PET-MAD-S 1.6 (machine-learned potential) gives ScInCS (P2/m) (+0.5% uniaxial strain along [001]) an energy relative to the unstrained cell of 0.232 meV/atom and a uniaxial stress, positive in tension of 0.910 GPa. SCAN predicts that H₄Pb₂CuO₄I₂ (P4mm) (remark: doubtful: it includes the strain energy of another functional's geometry) has a formation energy of -1.05 eV per atom.